At the vdW-DF level, a neutral Zr-on-Ti antisite defect in Ti₂ZrPb₃O₉ in Cmm2, orthorhombic (30-atom supercell, referenced to the pure elements) (remark: doubtful: it includes the strain energy of another functional's geometry) shows a defect formation energy of -0.07 eV.
At the PBE+D3(BJ) level, SiGe₄C in Cm, monoclinic shows a density of states within about 0.4 eV of the Fermi energy of 0.254 states/eV per atom.
According to PBEsol, In2Ga2AlAs2P3 in Cm has a calculated density of 4.589 g cm⁻³, an average nearest-neighbor distance of 2.419 Å, a length of lattice vector a of 13.37 Å, a lattice parameter b of 4.025 Å, a cell length c of 9.856 Å and a conventional unit-cell parameter β of 119.3 degrees.
At the PBEsol level, Ta substituting for Zr (site 2 of 2) in HfZr3O8 in Pmm2 (1 in 6) (remark: doubtful: the moment doesn't fit the electron count, so bands are partly filled on this k-mesh) shows a total spin magnetic moment of the cell of 0.889 Bohr magnetons and a highest spin magnetic moment among all atomic sites of 0.821 Bohr magnetons.
At the MACE-MPA-0 (machine-learned potential) level, CrCS in Pmn2₁, orthorhombic (remark: doubtful: it relaxed to a cell whose proportions differ from the given one's by over 8%) shows an E_form of 0.13 eV atom⁻¹.
According to MACE-MPA-0+D3(BJ) (machine-learned potential), zinc metasilicate in C2/m, monoclinic has a bulk elastic modulus of 87 GPa. In the lab, ZnSiO3 (high-pressure P21/c clinopyroxene) shows a bulk modulus of 68 GPa (K0 of high-pressure phase).
According to PET-MAD-S 1.6 (machine-learned potential), a W-for-Ti substitution in B2 RuTi (substitution level 1/16) has a substitution energy of 1.86 eV.
At the MACE-MPA-0 (machine-learned potential) level, Al₂InScO₆ in R3, rhombohedral shows a single-crystal elastic constant C44 of 84.19 GPa, a highest zone-center phonon frequency of the computed cell of 662.6 1/cm, an isotropic Poisson ratio (VRH) of 0.293, a longitudinal sound velocity vl (polycrystalline) of 8.006 km s⁻¹, a speed of sound (shear waves, polycrystal) of 4.333 km s⁻¹ and an elastic Debye temperature θD of 655.5 K.
At the B3LYP level, AlBiScLaO₆ in R3, rhombohedral (remark: doubtful: it includes the strain energy of another functional's geometry) shows an excess enthalpy over a mechanical mixture of R3̄ La₂BiAlO₆ and R3̄ Sc₂BiAlO₆ of 24.14 meV per atom.
According to r²SCAN, 3C-germanium carbide has a shear modulus (VRH average) of 162.0 GPa, a VRH Young's modulus of 378.3 GPa, a mixing energy relative to Ge and C in the Fd3̄m structure of 312.1 meV per atom, an isotropic Poisson ratio (VRH) of 0.167, a longitudinal sound velocity vl (polycrystalline) of 8.292 km s⁻¹ and a speed of sound (shear waves, polycrystal) of 5.241 km s⁻¹.
According to PBEsol, a neutral Li interstitial in Au₂Li in P3̄m1, trigonal (+1.2% equibiaxial strain in (0001) ∥ cubic {111}, supercell size: 27 atoms) has a maximum host-atom displacement of 0.229 Å.
At the PBE level, Mg substituting for Si (next to 4 Si) in Ge2Si5C in I-4 (1 in 20) shows a substitution energy of 2.27 eV.
At the PBE level, Ta₂HfC₃(001) in Immm, orthorhombic (4.8 Å thick film) shows an average nearest-neighbor distance of 2.211 Å, a slab thickness between the outermost nuclei of 3.304 Å and a shortest interatomic distance of 2.149 Å.
According to vdW-DF-cx, cadmium antimonide(010) in Pbca, orthorhombic (8.3 Å thick film) has a surface energy γ of 0.50 J/m^2.
At the PBE level, a Bi-for-Sn substitution (site 2 of 2) in ordered TiSnS₃.₅Se₀.₅ in P3m1, trigonal (substitution level 1/6) (remark: doubtful: it includes the strain energy of another functional's geometry) shows a substitution energy of 1.34 eV.
At the PET-OMat-S (machine-learned potential) level, a neutral Li interstitial in zinc-blende AlP in F-43m (54-atom cell, P-rich) shows a defect formation energy of -0.44 eV.
At the PBE level, Al₂NiTi₃ZrHf₂ in Pm, monoclinic (remark: doubtful: it includes the strain energy of another functional's geometry) shows an E_form of -0.28 eV atom⁻¹.
According to PBE, ordered Ta₀.₅Nb₀.₅P in Pmm2, orthorhombic (remark: doubtful: the average over energy may be far from the value at the Fermi level itself, and can even change the other way) has a density of states within about 0.4 eV of the Fermi energy of 0.239 states/eV per atom.
According to PBE, zinc-blende copper(I) chloride(110) in F4̄3m, cubic (11.5 Å thick film) (remark: doubtful: the cells may differ in a second way, such as a distortion that only some of them made, so their differences needn't come from the stated change) has an electron affinity χ of 3.80 eV.
According to MACE-MPA-0 (machine-learned potential), PbCd in R3̄m, rhombohedral has an average volume per atom of 28.2 A^3/atom.
At the PBE level, a Cl-for-S substitution (site 2 of 2) in Cd₃SSeTe in P3m1, trigonal (substitution level 1/6) (remark: doubtful) shows a total spin magnetic moment of the cell of 0.245 Bohr magnetons and a highest spin magnetic moment among all atomic sites of 0.011 Bohr magnetons.
At the LDA level, a Sn-for-Al substitution (5-fold site) in Al₂SiO₅ in Pnnm, orthorhombic (substitution level 1/8) (remark: doubtful) shows a total spin magnetic moment of the cell of 0.411 Bohr magnetons and a highest spin magnetic moment among all atomic sites of 0.111 Bohr magnetons.
According to LDA, a W-for-Ta substitution in tantalum pentoxide in Pbam, orthorhombic (substitution level 1/8) (remark: doubtful: it includes the strain energy of another functional's geometry) has a substitution energy of 3.38 eV.
According to PBEsol, a Te-for-Sb substitution in Al₃PAsSb in Cm, monoclinic (substitution level 1/6) (remark: doubtful) has a substitution energy of 0.06 eV.